Formula, Symmetry, System, Theory, Result
Al2B3N3As2, R3m, on the lattice of Al2B3N3P2, DFT-LDA, DOS near EF (about ±0.2 eV) 0.128 states/eV per atom
In4C3, #166, [11-20] axis strained uniaxially by +4.5%, PET-MAD-S 1.6 (machine-learned potential), strain energy per atom 15.71 meV atom⁻¹; uniaxial stress (tension positive) 6.479 GPa
Pt3CuAl4, #47, -, MS2, DOS near EF (about ±0.2 eV) 0.257 states/eV per atom
AgInTe2, #156, "(0001) biaxial strain, ε = +1.6%", MACE-MPA-0 (machine-learned potential), strain energy per atom 3.288 meV atom⁻¹; mean biaxial stress (tension positive) 0.913 GPa
MnAgCuAl, #216, "(001) biaxial strain, ε = +1%", r²SCAN, mean atomic volume 14.7 Å³ per atom
Ga6NPAs4, #6, -, GGA-PBEsol, mean atomic volume 20.0 Å³ per atom
Mo3MnSn2C2, P3m1, -, PET-OMat-S (machine-learned potential), B0 114 GPa
BiTeSe3, #11, -, BEEF-vdW, mean atomic volume 33.7 Å³ per atom